Simulation summary

| Formula | Symmetry | Case | Theory | Result | experiment |
|---|---|---|---|---|---|
| YPdGeSi | Cmcm, orthorhombic | - | r²SCAN+rVV10 | compression modulus 118 GPa | - |
| Zn(OH)₂·H₂O | P31c, trigonal | - | DFT-r2SCAN | ΔEf -1.2 eV per atom | - |
| MgCrIrS₄ | Imma, orthorhombic | (110)-oriented surface | DFT-r2SCAN | IP 5.1 eV | - |
| RbCuCdTe₂ | Pnma, orthorhombic | - | HSE06+D3 | atomic volume 28 Å^3/atom | - |
| Ba₉La₂Ti₁₂O₃₆ | P3m1, trigonal | (022̄1)-oriented surface | DFT-r2SCAN | surface formation energy 1.0 J/m2 | - |
| NaCuMn₄Te₆ | Cm, monoclinic | - | DFT-r2SCAN | atomic volume 31 Å^3/atom | - |
| KMoO₂F | P3₁21, trigonal | - | r²SCAN+rVV10, from the Fermi surface | average unscreened plasma frequency 1.33 eV | - |
| AgMgHgAlO4 | P2/m | - | r²SCAN+rVV10 | net spin moment 0.0 μB/atom | - |
| ordered Mg₀.₆₂₅Zn₀.₃₇₅Se₂ | R3̄, rhombohedral | - | DFT-r2SCAN | atomic volume 22 Å^3/atom | - |
| CsGe | C2/c, monoclinic | - | r²SCAN+rVV10 | shear modulus of elasticity 6 GPa; E-modulus 16 GPa | - |
| LiPdH | P4/mmm, tetragonal | - | linear response in r²SCAN | electron-phonon coupling constant λ 0.39 | - |
| beta-diboron trioxide | Cmc2₁, orthorhombic | - | DFT-r2SCAN | total (electronic + ionic) dielectric constant 6 | B2O3 (amorphous): static permittivity = 3.2 (trace sodium oxide impurity) |
| Rh₃Ge₂ | Pnma, orthorhombic | - | DFT-r2SCAN | atomic volume 15 Å^3/atom | - |
| NaPbLaSn(P₂S₆)₂ | P1, triclinic | - | SCAN | net spin moment 0.0 μB/atom | - |
| TaNiB₂ | Pnma, orthorhombic | - | DFT-PBEsol | ΔEf -0.7 eV per atom | - |
| Ca₆PbN₂Se | Fm3̄m, cubic | temperature: 600, bands: hse06, carriers: holes, doping: 19 | strained cells' levels (r²SCAN, without spin-orbit coupling) | hole deformation potential Ξh 1.9 eV | - |
| Sc2CSe | R-3m | - | DFT-r2SCAN | net spin moment 0.0 μB/atom | - |
| CaGa2O4 | Fd-3m | temperature: 300, carriers: electrons, doping: 19 | AMSET in r²SCAN with spin-orbit coupling | n-type carrier mobility at 300 K computed with AMSET 198 cm²/(V s); n-type Seebeck coefficient S (10¹⁹ cm⁻³, 300 K, AMSET) -131 uV/K; (S²σ)_max (n-type, T = 300 K, AMSET) 3.7 μW/(cm K²) | - |
| Sc₃Pt₈In₁₉ | P6₃/mmc, hexagonal | - | DFT-r2SCAN | atomic volume 22 Å^3/atom | - |
| Ba4ZrN4 | P-1 | temperature: 300 | DFT-r2SCAN | largest eigenvalue of κ_lat (r2SCAN, phonon BTE, T = 300 K) 1.27 W/(m K); average LTC at 300 K excluding isotope scattering, from r2SCAN Boltzmann transport calculations 1.06 W/(m K); 4ph scattering rate Γ_4ph normalised by the total rate for heat-carrying modes at 300 K (BTE with r2SCAN force constants) 21.6 %; cutoff MFP giving half of the total lattice thermal conductivity at 300 K by the BTE with the r2SCAN meta-GGA 7.4 nm; a-axis lattice thermal conductivity at 300 K (r2SCAN, phonon BTE) 1.12 W/(m K); phonon thermal conductivity along b at 300 K from r²SCAN Boltzmann transport calculations 0.93 W/(m K) | - |
| Ag₃GeS₄ | I4̄2m, tetragonal | - | Meep, on r²SCAN+rVV10 | ER of the wire-grid polarizer (WGP) at 193 nm 37.4 dB; transmission of the wire grid at 193 nm 26 % | - |
| Ba₃MgTe₂S₃ | P6₃/mcm, hexagonal | (112̄0)-oriented surface | r²SCAN+rVV10 | surface formation energy 0.5 J/m2 | - |
| ZnRh₂Se₄ | Fd3̄m, cubic | - | DFT-HSE06 | calculated smallest direct gap 1.50 eV | - |
| MnV5Cl12 | P-3m1 | - | Boltzmann equation in r²SCAN+U+rVV10 | average phonon linewidth-to-frequency ratio at 300 K from the Boltzmann transport equation with r2SCAN+U 1.00 % | - |